- SnGe6Pb in P3m1, No. 156, (0001) biaxial strain, ε∥ = +2.25%, ε⊥ = 0: DFT-LDA density of states N(E) averaged over approximately EF ± 0.2 eV 0.117 states/eV per atom, average in-plane stress (tensile positive) 2.869 GPa
- Pd2CoMn in Pmmm, No. 47, +1% strain applied along the [001] axis: GGA-PBE density of states N(E) averaged over approximately EF ± 0.2 eV 0.840 states/eV per atom, mean magnitude of the group velocity on the Fermi surface 3.029 10⁵ m/s, near-EF spin polarization -63.44 %, maximum site-projected spin moment 3.636 μ_B, strain energy per atom 0.910 meV/atom, uniaxial stress σ (positive in tension) 1.874 GPa
- ZnPtTaZr in P4mm, No. 99: r²SCAN density of states N(E) averaged over approximately EF ± 0.2 eV 0.850 states/eV per atom, mean magnitude of the group velocity on the Fermi surface 4.113 10⁵ m/s
- NbTi3Si4 in Pm: GGA-PBE density of states N(E) averaged over approximately EF ± 0.2 eV 0.481 states/eV per atom
- Pt2Ru in Immm, No. 71: LDA (VWN) density of states N(E) averaged over approximately EF ± 0.2 eV 1.596 states/eV per atom, mean magnitude of the group velocity on the Fermi surface 3.395 10⁵ m/s
- TiCuLi2 in P4/mmm, No. 123, at 16 GPa: GGA-PBEsol (remark: doubtful) density of states N(E) averaged over approximately EF ± 0.2 eV 1.140 states/eV per atom, mean magnitude of the group velocity on the Fermi surface 2.545 10⁵ m/s, near-EF spin polarization 14.37 %, maximum site-projected spin moment 0.175 μ_B
- CrAuS2 in P-3m1, No. 164, with the lattice vectors of AuCrSe2: GGA-PBE density of states N(E) averaged over approximately EF ± 0.2 eV 0.211 states/eV per atom, mean magnitude of the group velocity on the Fermi surface 3.137 10⁵ m/s, near-EF spin polarization 48.68 %, maximum site-projected spin moment 3.127 μ_B
- YFeO3 (yttrium orthoferrite) in Pm-3m, No. 221: GGA-PBE density of states N(E) averaged over approximately EF ± 0.2 eV 0.475 states/eV per atom, near-EF spin polarization -67.21 %, maximum site-projected spin moment 2.396 μ_B
- Ag3Cu3Bi2 in Pmm2: AM05 density of states N(E) averaged over approximately EF ± 0.2 eV 0.370 states/eV per atom
- Ag4PdNiSn2 in Pm: PW91 density of states N(E) averaged over approximately EF ± 0.2 eV 0.431 states/eV per atom
- ReTiSe4 in P-6m2, No. 187: PBE+D3(BJ) density of states N(E) averaged over approximately EF ± 0.2 eV 0.678 states/eV per atom, near-EF spin polarization 23.73 %, maximum site-projected spin moment 0.263 μ_B
- MoTaN2 in Imm2, No. 44: SCAN density of states N(E) averaged over approximately EF ± 0.2 eV 0.339 states/eV per atom, mean magnitude of the group velocity on the Fermi surface 5.054 10⁵ m/s
- CuGaSe2 (copper gallium selenide) in P4/mmm, No. 123, +3% strain applied along the [001] axis: r²SCAN density of states N(E) averaged over approximately EF ± 0.2 eV 0.405 states/eV per atom, mean magnitude of the group velocity on the Fermi surface 7.245 10⁵ m/s
- Pt6FeMn in P4/mmm, No. 123: r²SCAN density of states N(E) averaged over approximately EF ± 0.2 eV 0.624 states/eV per atom, near-EF spin polarization 3.77 %, maximum site-projected spin moment 4.099 μ_B
- Cd2AgAu in Fm-3m, No. 225: RPBE density of states N(E) averaged over approximately EF ± 0.2 eV 0.257 states/eV per atom, mean magnitude of the group velocity on the Fermi surface 14.33 10⁵ m/s
- InAc3 in P63/mmc, No. 194: AM05 density of states N(E) averaged over approximately EF ± 0.2 eV 1.306 states/eV per atom